According to PW91, cubic indium monoarsenide (F-43m) (biaxially strained by +2.4% in the (111) plane) (remark: doubtful: it includes the strain energy of another functional's geometry) has an energy relative to the unstrained cell of -2.334 meV/atom.